Simulation summary

1. amorphous Ga-Zn oxide (Ga:Zn = 1:5), O atom (bonded to 4 Zn; 3.42 Å from the defect) at an O vacancy holding one H (charge -1; as H on metal; the missing O was bonded to 4 Zn; nearest metals Zn at 1.6 Å, Zn at 1.8 Å, Zn at 2.1 Å, Zn at 2.3 Å and Zn at 3.1 Å): DFT-r2SCAN (remark: not checked against measurements; a learned potential made the glass; it may ionize in a larger cell; metals trap two of the electrons, and in HSE06 such forms are almost never as stable as charge +1; without the cell's charged background, about 0.2 eV higher per unit of positive charge; with the core hole its sign may differ) initial-state O 1s core-level binding energy shift relative to the O average in the defect-free film -0.61 eV, defect-induced initial-state shift in the O 1s binding energy of the same atom -0.05 eV
2. amorphous Ga-Zn-O with Ga:Zn = 2:1, Ga atom (bonded to 4 O; 3.57 Å from the defect) at interstitial H (charge -1; as H on metal; nearest metals Ga at 1.6 Å, Ga at 3.3 Å, Ga at 3.4 Å, Ga at 3.5 Å and Ga at 3.5 Å): DFT-r2SCAN (remark: such values missed their lab check; a learned potential made the glass; usually not the lowest form at this charge; the sign means little, as η is near 1) ⁷¹Ga QCC (C_Q) 14.7 MHz, quadrupole asymmetry parameter η 0.92
3. the reaction OH* → H* + O* on Ru(10-15) precovered with 8.9 O per nm², 1.35 nm² cell: optB88-vdW//rev-vdW-DF2 (remark: the same calculation in rev-vdW-DF2 missed its lab check on clean surfaces' barriers; the layer rearranges into a higher form than its reference, and a lower one may exist; the barrier may be too high, as the path starts above the reactants' lowest state; the search may have missed a lower arrangement of the layer) E_a,rev (from separately adsorbed products) 0.65 eV
4. diffusion of Ag along the Σ3 (111) symmetric tilt grain boundary with a [11̄0] tilt axis in bcc Mo: DFT-r2SCAN (remark: this method missed its lab check) segregation energy relative to the most stable site in bulk Mo (negative = favourable) -1.31 eV
5. diamond (Fd-3m structure) in which arsenic substitutes for 3.12% of the carbon atoms (5.5×10²¹ impurities per cubic centimeter), periodic dopants in charge state q = 0, undoped lattice parameters from r2SCAN, w/o SOC: DFT-r2SCAN (remark: not checked against measurements; the Fermi level is uncertain) E_F − E_C 0.597 eV
6. clean hexagonal La₂O₃(0001), O atom (in C5H7O2; bonded to C, and to 3 La of the surface) of reacted acetylacetone (enol) (split into C5H7O2 (on La) and H (on O)), adsorbate coverage of 0.83 per nm²: r2SCAN ΔSCF on r2SCAN+rVV10 geometries (remark: its lab check passed, but had no case like this; the substrate's O line converged slowly; other products may be lower) initial-state contribution to the substrate-referenced oxygen 1s binding-energy shift 2.03 eV
7. diamond cubic Si (Fd-3m), Zn on Si's site next to interstitial Na, charge 0, spin 1/2, about Cs symmetry, nucleus: Zn with 4 Si at 2.29 to 2.71 Å and 1 Na at 2.50 Å, part of the defect, 2.71 Å from the atom with the most spin: r2SCAN on HSE06 geometries (remark: probably depends on the cell's size; the isotropic part lacks core polarization) ⁶⁷Zn Fermi contact parameter a -2.61 MHz, axial hyperfine parameter b(⁶⁷Zn) (where A∥ = a + 2b) 5.93 MHz
8. orthorhombic ordered Mg₀.₅Zn₀.₅O (Pmc2₁), carbon incorporated on the oxygen sublattice, ordered alloy, Wyckoff position 2a, neighbors: 2 Mg + 2 Zn, mean distance 1.98 Å: DFT-r2SCAN nearest-neighbor C-Zn distance (charge state 0) 1.95 angstrom, displacement of C from the lattice site in charge state 0 0.19 angstrom
9. (111) face of β-PbF₂, top Pb atom (originally bonded to 7 F) carrying 2 OCH3 (the surface has 2 F fewer), A = 1.35 nm² per surface cell: r2SCAN+rVV10 q_Bader(Pb) 1.48 e, total ligand charge from Bader analysis -1.43 e, outward displacement Δz of the lead atom 0.17 angstrom, minimum Pb-surface bond length 2.24 angstrom, number of bonds anchoring the lead atom to the surface that remain 3
10. interstitial carbon near the interface of nitridated SiO₂ on 4H-polytype SiC(112̄0), 0.9 Å into amorphous SiO₂ from interface 2, bonded to 1 N at charge +2 and to 1 H + 1 O + 2 Si at charge -2: HISS (remark: one site in one model; the same calculation in HSE06 missed its lab check) Hubbard U of the defect level, U_eff, with q = +1 as the middle charge state -0.09 eV
11. gaseous InEt2(hmds), name: (bis(trimethylsilyl)amido)diethylindium (INCA-1): binary-encounter-Bethe (BEB) theory on G0W0 levels//ωB97X-D3(BJ) (remark: not checked against measurements) electron energy at which the ionization cross section peaks 70 eV
12. F/W(110) at a coverage of 14.2 atoms/nm², recoil ejection of F from the surface, F knocked outward at 0° to the surface normal, no atom higher, 2 F-W bonds to the substrate, 0.85 nm² supercell at 0 K: r2SCAN molecular dynamics (remark: this method missed its lab check on differences between elements' cohesive energies) recoil energy threshold 5.42 eV, threshold recoil energy as a multiple of the removal energy without relaxation 1.02
13. ZrSiO4 (I41/amd), La on Zr's site next to a vacancy of O, in its lowest form at each charge: DFT-HSE06 (remark: not checked against measurements) thermodynamic transition level ε(+1/-1) relative to the valence band maximum at a hydrostatic volumetric strain of -1.5% 3.678 eV, thermodynamic transition level ε(+1/-1) relative to the valence band maximum at a hydrostatic volumetric strain of +1.5% 3.714 eV, ε(+1/-1) − E_VBM at -2% biaxial (001) strain 3.736 eV, ε(+1/-1) − E_VBM at +2% biaxial (001) strain 3.667 eV, (+1/-1) charge transition level above the VBM at -1% strain under uniaxial stress along [100], most favorable defect orientation 3.694 eV, (+1/-1) charge transition level above the VBM at +1% strain under uniaxial stress along [100], most favorable defect orientation 3.688 eV
14. amorphous indium gallium zinc oxide with an atomic ratio of In:Ga:Zn = 3:1:1, nearest metal to an H on metal at an O vacancy holding one H (charge -1; with two electrons trapped on metals): LAK ΔSCF on r2SCAN geometries (remark: not checked against measurements; a learned potential made the glass; without the cell's charged background, about 0.2 eV higher per unit of positive charge; most sites may ionize in a larger cell; some sites aren't minima in HSE06; some sites include a lasting rearrangement of the glass; most sites are probably less stable than at charge +1) average Zn 2p chemical shift at 14 zinc sites from the mean zinc binding energy in the defect-free film -0.02 eV, lowest Zn 2p binding energy shift among 14 Zn sites with respect to the Zn average in the defect-free film -0.39 eV, XPS binding-energy shift of Zn 2p from the zinc average in the defect-free film (highest value among 14 sites where the probed atom is Zn) 0.86 eV, ΔBE(Zn 2p) vs. the defect-free film's Zn mean, avg. of the 9 sites bonded to 3 O + 1 H -0.02 eV, ΔBE(Zn 2p) vs. the defect-free film's Zn mean, avg. of the 4 sites bonded to 4 O + 1 H -0.02 eV
15. nitrogen substituting for oxygen near the interface of amorphous HfO₂ on amorphous InGa₃Zn₂O₈, d = 2.3 Å from interface 1 into a-InGa₃Zn₂O₈, first shell 2 Ga / 1 In: TASK (remark: one site in one model; shallow levels aren't counted; includes a wider rearrangement of the stack; a more oxidized form may be more stable; its depth differs with its charge) equilibrium charge state for E_F = E_VBM of a-InGa₃Zn₂O₈ 5 e, q at E_F = E_CBM of amorphous InGa₃Zn₂O₈ -1 e
16. amorphous In-Zn-O with In:Zn = 2:1, O atom (bonded to 3 In and 1 Zn; 3.46 Å from the defect) at interstitial H (charge +1; as a hydroxyl; nearest metals Zn at 2.3 Å, In at 2.6 Å, In at 2.7 Å, In at 2.7 Å and In at 2.8 Å): HSE06 on r2SCAN geometries (remark: such values missed their lab check; a learned potential made the glass; the structure isn't a minimum in HSE06; the sign means little, as η is near 1) C_Q(¹⁷O) -1.53 MHz